First-principles data

compound  space group  system  functional  remark  result
ZrCoPt2  -  (100) film, about 8 Å thick ({110} on the underlying tetragonal axes), with Ir for the outermost Co  DFT (PBEsol)  -  E_vac − EF 4.41 eV
Y2Ni3Cu (10-10) surface  P63/mmc, hexagonal  4.4 Å film  DFT-LDA  -  computed band gap 0.00 eV
Cu2HgSiS4  Pmn21, orthorhombic  Fe_Cu center, 1 in 8  DFT (r2SCAN)  -  M_tot per cell 3.074 μB; maximum site-projected spin moment 2.780 μB
Ti2NbAl3 (11-20) surface  P-3m1, trigonal  9.0 Å film  SevenNet-l3i5 (machine-learned potential)  -  specific surface energy 1.30 J/m2
CdZn2SSe2  I-4m2, tetragonal  neutral H_i center, 30-atom cell  DFT (PBEsol)  -  computed largest spacing between adjacent energy levels near the Fermi level 0.888 eV; computed electronic gap between occupied and empty levels 0.000 eV
PtPd3 (11-20) surface  P-6m2, hexagonal  5.5 Å film  DFT (PBEsol)  -  computed band gap 0.00 eV
Sc2IrCo (1 1 0) surface  Fm-3m, cubic  11.1 Å film  BEEF-vdW  -  DOS near EF (about ±0.2 eV) 0.744 states/eV per atom; spin polarisation in the vicinity of the Fermi level -24.79 %; maximum site-projected spin moment 0.958 μB
Cs2NH5 (0 1 0) surface  Cm, monoclinic  4.4 Å film  TASK  doubtful  computed direct band gap 3.169 eV
FrMnBr3  P63/mmc, hexagonal  -  DFT (PBEsol)  not the ground state  mean atomic volume 32.3 A^3/atom
A15 Mo3Sn  -  -  HSEsol  -  DOS near EF (about ±0.4 eV) 0.444 states/eV per atom
LaRhPdSbAs  P4/nmm, tetragonal  -  HSE12  -  computed band gap 0.00 eV
Co2Pt2NiAl  C2/m  -  hybrid DFT (HSE06)  -  computed band gap 0.00 eV
LaRuNiGa2  P4/nmm, tetragonal  -  hybrid DFT (HSE06)  -  DOS near EF (about ±0.4 eV) 0.476 states/eV per atom
Mn2Rh3Ge  P-3m1  (11-20) surface, 6.4 Å film  DFT (r2SCAN)  -  specific surface energy 1.88 J/m2
Cu2HgGeSe2Te2  C2, monoclinic  I_Te center, 1 in 8  HSE12  -  DOS near EF (about ±0.4 eV) 0.089 states/eV per atom
Sr3Pd3Si  P-1, triclinic  neutral Va_Pd center (next to 3 Si), 28-atom cell  DFT (PBEsol)  -  DOS near EF (about ±0.4 eV) 0.506 states/eV per atom